Ga1 In1 S1 Se1, two-dimensional crystal, double layer, interlayer rotation 180°, S at the Se top site by PBE+D3(BJ) -> bilayer E_bind per unit area 0.189 J/m2
BiSbTe3, sheet, two layers, turned 180°, Te over Te by PET-OMAD-S+D3(BJ) (machine-learned potential) -> bilayer E_bind per unit area 0.392 J/m2
As1 Sb1 Se2 Te1, two-dimensional crystal, double layer, interlayer rotation 180°, Se at the Te top site by PBE+D3(BJ) -> bilayer E_bind per unit area 0.413 J/m2
Ga1 S1 Sb1 Se2, two-dimensional crystal, bilayer, 0° twist, Se atop Se by PBE+D3(BJ) -> bilayer E_bind per unit area 0.357 J/m2
Bi2 Se1 Te2, two-dimensional crystal, 2L, θ = 180°, Te atop Te by PBE+D3(BJ) -> bilayer E_bind per unit area 0.229 J/m2
In1 S1, two-dimensional crystal, 2L, parallel, top-layer S over bottom-layer In by PBE+D3(BJ) -> bilayer E_bind per unit area 0.289 J/m2
Mo1 S1 Se1, two-dimensional crystal, 2L, parallel, top-layer S over bottom-layer Mo by vdW-DF-C09 -> bilayer E_bind per unit area 0.509 J/m2
Mo1 Se2, two-dimensional crystal, 2L, parallel, top-layer Se over bottom-layer Mo by PBE+D3(BJ) -> bilayer E_bind per unit area 0.529 J/m2
Ge1 S4 Sb2, two-dimensional crystal, bilayer, 0° twist, S atop S by rev-vdW-DF2 -> bilayer E_bind per unit area 0.202 J/m2
SbNbC2, sheet, two layers, turned 180°, Sb over C by PET-OMat-S+D3(BJ) (machine-learned potential) -> bilayer E_bind per unit area 0.438 J/m2
InTe, sheet, two layers, parallel, Te over In by PBE+D3(BJ) -> bilayer E_bind per unit area 0.305 J/m2
In1 Sb1 Se1 Te2, two-dimensional crystal, double layer, interlayer rotation 180°, Te at the In top site by MACE-MPA-0+D3(BJ) (machine-learned potential) -> bilayer E_bind per unit area 0.453 J/m2
Ga2 S1 Se1, two-dimensional crystal, 2L, parallel, top-layer S over bottom-layer Ga by PBE+D3(BJ) -> bilayer E_bind per unit area 0.293 J/m2
Ga1 In1 Se2, two-dimensional crystal, 2L, parallel, top-layer Se over bottom-layer Ga by PET-MAD-S 1.6+D3(BJ) (machine-learned potential) -> bilayer E_bind per unit area 0.292 J/m2
As1 Cd2 I1, two-dimensional crystal, bilayer, 0° twist, I at the hollow site by PBE+D3(BJ) -> bilayer E_bind per unit area 0.287 J/m2
S2 W1, two-dimensional crystal, bilayer, 0° twist, S atop S by SevenNet-l3i5+D3(BJ) (machine-learned potential) -> bilayer E_bind per unit area 0.400 J/m2